At the RPBE level, trigonal tellurium (remark: doubtful: so small a gap may close between the k-points) shows a calculated band gap of 0.02 eV. Measurements on it find a band gap of 0.33 eV (298 K).
According to PBE+D3(BJ), Hf3V2S10 [P-3m1] (on the lattice of Hf3V2Se10) has a mean NN distance of 2.505 Å and a S-site bond length averaged over the 3 nearest neighbours of 2.505 Å.
At the DFT-PBE level, tetragonal In2AlAs3 [I-4m2] shows an E_form of -0.31 eV atom⁻¹.
According to DFT-PBE, monoclinic RuCoNiGe6 [C2/c] has a V/N of 16.2 A^3/atom.